SCAN gives Al₂TiLaO₆ (space group I-42m, #121) (at 1.5 GPa) an electron effective mass of 1.36 m₀.

DFT (PBE) gives SnO₂ (space group P6₃/mmc, #194) an electron effective mass of 0.23 m₀. As measured, SnO2 (P42/mnm) has an electron mass of 0.3 m_e (density-of-states).

vdW-DF2 predicts that Li₂AgNaH₈N₄ (space group C2, #5) (+1.2% uniaxial strain along [001]) has an electron effective mass of 0.56 m₀.

DFT-LDA gives Pb₃TeO₆ (space group P2₁/m, #11) an electron effective mass of 1.00 m₀.